1. NbSeS (space group R3m, #160), 2/2 superlattice: r2SCAN+D3(BJ) calculated electronic band gap 0.0 eV
2. ZrS<sub>2</sub> (space group Fm-3m, #225): MS-PBEl calculated electronic band gap 0.2 eV; vs experiment: ZrS2 (P-3m1): band gap 1.82 eV
3. Mg2Zn2Cd2S4TeSe (space group Cm), 2 + 2 superlattice: r2SCAN meta-GGA calculated electronic band gap 1.0 eV
4. NiPt<sub>2</sub>PdSi<sub>2</sub> (space group P3m1, #156): WC calculated electronic band gap 0.0 eV